First-principles data

Q: What does rev-vdW-DF2 give for CsCl-type ScAl?
A: The minimum Al-Al distance is 3.363 Å, the d_min(Al-Sc) is 2.912 Å and the minimum Sc-Sc distance is 3.363 Å.

Q: What does ωB97M-V//ωB97X-D3(BJ) give for gaseous Se(OEt)2 (name: diethoxoselenium)?
A: The selenium 4p content of the orbital vacated by vertical electron removal is 83 %, the oxygen 2p content of the orbital vacated by vertical electron removal is 11 % and the root-mean-square (RMS) radius of the orbital from which the electron is removed in vertical ionization is 1.5 Å.

Q: What does r2SCAN+rVV10 give for the band of the rock of NH2 bonded to two Si (one mode per cell) at the reacting site before the step N-MoCl4* + NH3 → N-MoCl3(NH2)* + HCl (earlier: MoCl5 binds at N-H and loses Cl as HCl; one surface proton had also moved) on NH2/NH-terminated β-Si3N4(0001) (6.0 NH2 nm⁻², 6.0 NH nm⁻²) (simulation cell of 1.5 nm²) (remark: not checked against measurements; less sure, as it couples to atoms that were held)?
A: The IIR per cell (E ⊥ surface) is 4.8 km/mol.

Task: estimate the HSE06//r2SCAN+rVV10 result for the surface obtained from clean α-Al2O3(0001) by exchanging 0.7 O/nm² for 2 Cl apiece (cell area 1.37 nm²).
Answer: vacuum-referenced valence-band maximum (VBM) of the slab -8.04 eV and conduction band minimum of the slab relative to vacuum -2.47 eV

Task: estimate the r2SCAN+rVV10 result for the reaction OH* + EtOH → OEt* + H2O (EtOH = ethanol) on a-WO3 surface (4.1 OH nm⁻²) representing the native oxide of tungsten (supercell area of 1.46 nm²) (remark: this method missed its lab check on barriers; one patch of a glass that a learned potential made).
Answer: ETS − EIS, with the adsorbed state as initial state (IS) 1.41 eV and saddle-point energy relative to the isolated reactants 0.40 eV

Task: estimate the HSE06//r2SCAN+rVV10 result for monolayer MoS2 with 0.7 × 10¹⁴ cm⁻² of its sulfur atoms replaced by oxygen (cell area 1.40 nm²).
Answer: vacuum-referenced valence-band maximum (VBM) of the slab -6.40 eV and conduction band minimum of the slab relative to vacuum -4.35 eV

Q: What does ωB97M-V//ωB97X-D3(BJ) give for the gas-phase dissociation SiMe3(OEt)⁺ → SiMe3 + OEt⁺ (rearranged) (remark: not checked against measurements)?
A: The energy of dissociation at 0 K is 2.19 eV.

Task: estimate the HSE06 on r2SCAN geometries result for a Zn atom (neighbours O at 1.88, 1.93 and 1.99 Å; H at 1.61 Å; nearest metal In at 2.94 Å; 1.61 Å from the defect) at interstitial H (charge 0; as H on metal; nearest metals Zn at 1.6 Å, Zn at 1.7 Å, Zn at 1.9 Å, Zn at 3.2 Å and Zn at 3.2 Å) in a-In–Ga–Zn–O with cation ratio In:Ga:Zn = 2:1:3 (remark: a learned potential made the glass; the structure isn't a minimum in HSE06; this form is never the stable one in HSE06).
Answer: local s spin magnetization inside the PAW sphere 0.007 electrons, p spin population ρp inside the atom's PAW sphere 0.033 electrons and nd↑ − nd↓ in the atom's PAW sphere 0.042 electrons

Task: estimate the r2SCAN+rVV10 result for Ir_1 on clean TiN(100) (remark: this method missed its lab check on metal adatoms; the program warned about an electronic state).
Answer: atomic adsorption energy with respect to the isolated atom (negative means binding) -4.665 eV

Task: estimate the PW6B95-D3(BJ)//ωB97X-D3(BJ) result for an intermediate complex in the ligand exchange NbF5 + AlCl3 → NbClF4 + AlCl2F in the gas phase (spin multiplicity 1, containing both the breaking and the forming bonds) (remark: not checked against measurements).
Answer: relative enthalpy ΔH at 298 K (isolated reactants taken as zero) -118.1 kJ/mol

Q: What does DD-RSH-CAM give for W on Si's site in 4H-SiC (P63mc) (on the 2a site with 4 C neighbours at a mean 1.88 Å)?
A: The nearest-neighbour distance dNN of W (neighbour: C), charge +2 is 1.94 Å, the W displacement from the ideal lattice site, charge state +2 is 0.04 Å, the nearest-neighbour distance dNN of W (neighbour: C), charge +1 is 1.98 Å, the W displacement from the ideal lattice site, charge state +1 is 0.07 Å, the nearest-neighbour distance dNN of W (neighbour: C), charge 0 is 2.02 Å and the W displacement from the ideal lattice site, charge state 0 is 0.12 Å.

Task: estimate the DFT (LDA) result for tetragonal P42/nmc HfO2 with Y substituting 6.25% of the cation sites and charge-compensating vacancies on 1.56% of the O sites (+3% biaxial strain relative to the polar phase's (001) plane, lowest-energy orientation for this phase, one Hf30Y2O63 SQS cell) (remark: not checked against measurements; the tetragonal cell is distorted, and is tetragonal only on average).
Answer: smallest pseudocubic lattice constant 5.002 Å, pseudocubic lattice parameter bpc, with apc ≤ bpc ≤ cpc 5.142 Å and longest pseudocubic lattice constant 5.350 Å

Q: What does LAK on r2SCAN geometries give for In2O3 (cubic, Ia-3) with a substitutional Lu content of 9.5×10²⁰/cm³ (3.12% of In lattice sites) (periodic neutral impurity centers of point group 2, first coordination shell of 6 O, pristine r2SCAN lattice vectors, non-SOC calculation) (remark: not checked against measurements)?
A: The theoretical host bandgap before doping is 1.913 eV.

Q: What does PBE0-D3(BJ) give for gaseous Ir(C5Me5)(C2H4)2?
A: The r_min(Ir–C), centre to ligand is 2.095 Å, the maximum Ir-C distance between the central atom and its ligands is 2.250 Å, the q_IAO of the central Ir is 0.87 e and the central-atom Ir charge from Bader charge analysis is 0.60 e.

Q: What does DFT (r2SCAN) give for an O atom (bonded to 1 Ga and 3 Zn; 3.12 Å from the defect) at an O vacancy (charge 0; the missing O was bonded to 4 Zn; nearest metals Zn at 1.7 Å, Zn at 1.8 Å, Zn at 2.0 Å, Zn at 2.1 Å and Zn at 2.8 Å) in a-In–Ga–Zn–O with cation ratio In:Ga:Zn = 1:1:4 (remark: such values missed their lab check; a learned potential made the glass)?
A: The nuclear quadrupole coupling constant C_Q of ¹⁷O is 2.13 MHz and the asymmetry parameter η of the electric field gradient tensor is 0.30.

Task: estimate the optB88-vdW//rev-vdW-DF2 result for hexagonal ZrP (No. 194) (remark: not checked against measurements).
Answer: free energy of formation from the elements (solid Zr + black phosphorus) at 200 °C, harmonic approximation -1.424 eV per atom, free energy of formation from the elements (solid Zr + black phosphorus) at 300 °C, harmonic approximation -1.417 eV per atom and free energy of formation from the elements (solid Zr + black phosphorus) at 400 °C, harmonic approximation -1.410 eV per atom

Task: estimate the hybrid DFT (HSE06) result for nitrogen incorporated in place of oxygen in an amorphous oxide of In, Ga and Zn in the atomic ratio 5:1:3 (oxygen site, original nearest neighbors: Zn 2.10 Å, In 2.10 Å, In 2.12 Å, In 2.33 Å) (remark: a learned potential made the glass; not checked against measurements, and a related check on crystals missed; the RPA puts such levels lower in energy; one site in one model).
Answer: E_CBM - E(-1/+1) 0.96 eV

Task: estimate the rev-vdW-DF2 result for a C5H5 adsorbate layer on CoSi(100) terminated by both Co and Si (A = 1.56 nm²).
Answer: Φ(θ = 2.6 nm⁻²) 4.29 eV, average net Bader charge on each adsorbate at 2.6 nm^-2 -0.63 e, Φ(θ = 3.8 nm⁻²) 4.37 eV, average net Bader charge on each adsorbate at 3.8 nm^-2 -0.55 e, Φ(θ = 4.5 nm⁻²) 4.34 eV and average net Bader charge on each adsorbate at 4.5 nm^-2 -0.55 e

Q: What does RPBE//rev-vdW-DF2 give for the (103) surface of Pt2Si (I4/mmm) (outer planes as cut: Pt/Pt/Si/Pt at depths of 0.0/0.9/1.3/1.8 Å, axes: 4.0 × 4.0 × 6.0 Å) (remark: not checked against measurements)?
A: The surface energy per unit area (at mid-range chemical potentials) is 1.46 J/m^2.

Task: estimate the DFT (PBEsol) result for an anatase cell of 8 TiO2 units in which gallium replaces 2 of the titanium atoms and 1 oxygen atom is missing (stress-free C2/m cell, most stable atomic arrangement found, axes from the ideal anatase lattice (a ≤ b), evaluated for a single domain at 0 K with strain clamped) (remark: the same calculation in r2SCAN+rVV10 missed its lab check; the anatase cell is probably only metastable).
Answer: smallest principal value of the zero-frequency dielectric tensor 18.4, middle eigenvalue of the static dielectric tensor 24.1 and static relative permittivity εr (maximum principal value) 37.2

Q: What does r2SCAN+rVV10 give for Cl substituting for Sc at the coincidence interface of Al3Sc(111) with two sheets of graphene (substituting on the most compressed Sc site, one solute atom per 0.87 nm², matched at 3:16 surface cells, rotated by 30°, graphene strained by 1.8% and 1.8%) (remark: not checked against measurements; an idealized interface, with no sites tried inside the graphene; the solute relaxes over 1 Å off that site)?
A: The solute segregation energy, referenced to a substitutional site in bulk Al3Sc (negative values favour segregation) is -0.68 eV.

Task: estimate the r2SCAN+rVV10 result for an O atom (bonded to H and C; donating an H bond to O) of intact adsorbed hexafluoroacetylacetone (enol) on amorphous InGaZnO4 with 6.9 OH groups/nm² (adsorbate coverage of 0.86 per nm²) (remark: one small patch, and a learned potential made the glass; the surface is metastable, as it has a lower form; at best metastable, as a reacted form is lower; a bond of the surface opens).
Answer: O-H bond distance 0.98 Å, O-C bond distance 1.41 Å, H-bond distance between its own H and the accepting O atom 1.81 Å and height relative to the topmost heavy atom of the surface before adsorption 1.3 Å

Task: estimate the PBEsol ΔSCF on r2SCAN+rVV10 geometries result for a Sc atom (bonded to 15 C) of gaseous tris(methylcyclopentadienyl)scandium (Sc(MeCp)3) (molecule in vacuo) (remark: its lab check passed, but lacked some of these elements; less sure for a transition metal in a compound).
Answer: core-level Sc 2p3/2 binding-energy shift (relative to Sc bonded to 15 C in gaseous ScCp3) -0.36 eV

Q: What does ωB97X-D3(BJ) give for gaseous ZrCl3(OiPr)⁻ (doublet, anion of: trichloro(isopropoxo)zirconium)?
A: The ZPE is 2.752 eV.

Q: What does ωB97M-V//ωB97X-D3(BJ) give for the gas-phase dissociative electron attachment e⁻ + PtH → Pt + H⁻ (remark: not checked against measurements; a ground state's spin is unsure)?
A: The thermodynamic energy threshold E_thr at 0 K is 2.67 eV.

Task: estimate the HSE06 on r2SCAN+rVV10 geometries result for an isolated slab with 8 metal-atom layers built from bulk P42/nmc HfO2 in the (100) orientation (ε∥ = +3% (biaxial), both faces clean, (hkl) in the 3.6 × 3.6 × 5.2 Å setting) (remark: not checked against measurements; the film left that phase as it relaxed, and what it became depends on the search).
Answer: surface excess energy per unit area, averaged over both sides and referenced to the equally strained crystal 1.176 J/m^2, energy difference ΔE relative to the undeformed monoclinic (P21/c) bulk crystal 556.1 meV per cation and magnitude of the vacuum-level offset between the two faces 0.00 eV

Task: estimate the DFT (LDA) result for Al0.67Sc0.33N:Mg,Hf (2.08 and 2.08 cat%, respectively), layered hexagonal structure with the layers fixed flat (relaxed lattice parameters and positions (zero stress), one Al30Sc16HfMgN48 SQS, no configurational averaging) (remark: not checked against measurements).
Answer: a-axis lattice parameter 3.421 Å and c lattice parameter 4.249 Å

Q: What does optB88-vdW//r2SCAN+rVV10 give for the reaction O-H* + Hf(NEtMe)4 → O-Hf(NEtMe)3* + HNEtMe (Hf(NEtMe)4 = tetrakis(ethylmethylamido)hafnium) at a full inhibitor layer of butylphosphonic acid (bound by BuPO3H2 + OH* → PC4H10O3* + H2O; 3.4 per nm²), less one molecule per cell, on amorphous SiO2 with 4.1 OH per nm² (1.45 nm² cell) (remark: not checked against measurements; an unconfirmed saddle; one patch of a glass that a learned potential made; the slab has a lower form)?
A: The saddle-point energy relative to the isolated reactants is -1.29 eV and the ETS − EIS, with the adsorbed state as initial state (IS) is 0.82 eV.

Q: What does r2SCAN-D4//PBE0-D3(BJ) give for the gas-phase reaction [GaMe2(vinyl)]2 → 2 GaMe2(vinyl) (remark: not checked against measurements)?
A: The dissociation enthalpy (T = 298 K) is 79.2 kJ/mol.

Task: estimate the hybrid DFT (HSE06) result for the N interstitial (N_i) in rhombohedral LiNbO3 (No. 161) (remark: this charge state isn't settled).
Answer: nearest-neighbour distance dNN of N (neighbour: O), charge +5 1.24 Å, nearest-neighbour distance dNN of N (neighbour: O), charge +2 1.35 Å, nearest-neighbour distance dNN of N (neighbour: O), charge 0 1.29 Å, nearest-neighbour distance dNN of N (neighbour: O), charge -1 1.42 Å and nearest-neighbour distance dNN of N (neighbour: Nb), charge -3 2.05 Å

Q: What does PBEsol (partly with r2SCAN force constants) + T-matrix and Boltzmann transport give for the Au interstitial (Au_i) in Ge (+1 charge state, 1 × 10²⁰ defects per cm³, excluding phonon scattering by free carriers) (remark: the same calculation in r2SCAN missed its lab check on dopants that give free carriers; the host's gap nearly or wholly closes in this functional; rough, as an atom is too loosely held to be harmonic; sensitive to a small gap between the defect's levels)?
A: The lattice thermal conductivity at 300 K with defect scattering from force-constant changes only (defect mass neglected) is 28.2 W/m·K.

Task: estimate the optB88-vdW//rev-vdW-DF2 result for the reaction CCC* → C2* + C* on Si-terminated ZrSi2(021) (axes c < a < b) (remark: not checked against measurements).
Answer: surface reaction energy ΔE, each adsorbate in its own cell -0.09 eV